{"compound": "melt-quenched amorphous B₀.₆₂N₀.₃₈ (mass density 2.510 g cm⁻³)", "method": "r2SCAN+rVV10", "remark": "a learned potential made the glass", "average coordination number Z": 3.65, "bond length (mean) [Å]": 1.572, "energy of formation ΔEf [eV atom⁻¹]": -0.608, "p [GPa]": -1.4}
{"compound": "amorphous Ge40As29Te31", "method": "r2SCAN with HSE06's shift", "remark": "a learned potential made the glass; this method failed a lab check: Tauc gap, between like materials", "theoretical Eg (Tauc) [eV]": 0.425}
{"compound": "melt-quenched amorphous Ge₀.₂₂Si₀.₀₉Te₀.₆₉", "method": "r2SCAN+D3", "remark": "a learned potential made the glass", "theoretical band gap excluding tail states [eV]": 1.02}
{"compound": "melt-quenched amorphous Sr₀.₃₉Ta₀.₃₁Zr₀.₃O₁.₇₆₅", "method": "r2SCAN+rVV10", "remark": "a learned potential made the glass", "material density [g/cm³]": 5.894, "Young's modulus (Y) [GPa]": 78.7, "average coordination number of the cations": 6.33, "bond length (mean) [Å]": 2.279, "energy of formation ΔEf [eV atom⁻¹]": -3.37}
{"compound": "melt-quenched amorphous AlHfOxNy (Al:Hf = 82:18, O:N = 52:48)", "method": "r2SCAN with HSE06's shift", "remark": "a learned potential made the glass", "theoretical Eg (Tauc) [eV]": 4.18, "optical constant n at 633 nm": 1.998}
{"compound": "melt-quenched amorphous Ga₀.₆₉Zr₀.₁₉In₀.₁₂O₁.₅₉₅", "method": "r2SCAN", "remark": "a learned potential made the glass", "dielectric constant κ (static)": 14.7}
{"compound": "a-Fe₀.₄₈Co₀.₂₂Ni₀.₁₉P₀.₁₁", "method": "r2SCAN", "remark": "a learned potential made the glass", "material density [g/cm³]": 7.823, "average coordination number Z": 12.4, "bond length (mean) [Å]": 2.537, "energy of formation ΔEf [eV atom⁻¹]": -0.0576}
{"compound": "amorphous Hf58Al42 oxynitride with 31% N", "method": "r2SCAN with HSE06's shift", "remark": "a learned potential made the glass", "theoretical Eg (Tauc) [eV]": 3.93, "optical constant n at 633 nm": 2.135}